Simulation summary

Calculations on the AlAs/AlAs0.8125Sb0.1875 interface, pseudomorphic on AlAs(001) with HSE06+SOC yield a conduction band offset of AlAs0.8125Sb0.1875 with respect to AlAs of -0.0194 eV, a valence band offset of AlAs with respect to AlAs0.8125Sb0.1875 of -0.410 eV, a calculated bandgap of AlAs of 1.99 eV and a calculated bandgap of AlAs0.8125Sb0.1875 of 1.56 eV.
Calculations on Au(111) (Fm-3m) on top of BiNbO4(010) (Pnna) with r2SCAN+rVV10 (remark: this method failed a lab check: work of separation) yield a work of separation of 0.465 J/m2.
Calculations on Ti6N5 [C2/m] with DFT (r2SCAN) yield an atomic volume of 10.3 A^3/atom.
With r2SCAN+rVV10 with HSE06 band edges, we obtain for the LiAlGe(110) (F-43m)/AlWO4(20-1) (C2/m) heterointerface a valence band offset of LiAlGe with respect to AlWO4 of 1.93 eV and a conduction band offset of LiAlGe with respect to AlWO4 of -0.0794 eV.
Calculations on Co2 Ga7 Mg3 [C2/c] with DFT (r2SCAN) yield a crystal density of 5.79 g/cm³, an energy above the convex hull of competing phases of 0 meV/atom, an atomisation energy per atom of 3.08 eV per atom and a Fermi-level density of states of 0.39 per eV per atom.
Calculations on the Ag(001)/Y2Si2O7(111) interface with r2SCAN+rVV10 yield an equilibrium interfacial distance d0 of 2.25 Å.
Calculations on Pd(111) on HfO2(100) (polar orthorhombic hafnia structure) with r2SCAN+rVV10 yield an equilibrium interfacial distance d0 of 1.72 Å.
Calculations on the SrIn2P2(0001) (P6_3/mmc)/GeS(001) (Pnma) heterointerface with r2SCAN+rVV10 with HSE06 band edges yield a valence band offset of SrIn2P2 with respect to GeS of 0.435 eV and a conduction band offset of SrIn2P2 with respect to GeS of -0.251 eV.